Computed values

We ran RPBE on rescaled PBEsol geometries on atomic bromine adsorbed on the (0001) surface of Ru (space group P63/mmc) (Br in a mid-terrace hcp site, bound to 3 terrace Ru atoms, one Br per 8.1 Å of step, close-packed A step (square microfacet), unreconstructed vicinal (01-19) surface, alternating A and B steps, mean terrace width 10.5 Å) (remark: not checked against measurements) and found that its E − E(most stable terrace site) is 0.08 eV. We ran PBEsol on atomic fluorine adsorbed on the (110) surface of AlRu (space group Pm-3m) ((5 4 -1) vicinal slab (unreconstructed, steps ∥ [1-11], terrace width 10.9 Å), mid-terrace F, one F per 10.3 Å step length, bonds: 1×Al (terrace), 1×Ru (terrace)) (remark: not checked against measurements) and found that its energy relative to the most stable terrace site (lower of 2 distinct values) is 0.01 eV and its energy relative to the most stable terrace site (higher of 2 distinct values) is 0.02 eV.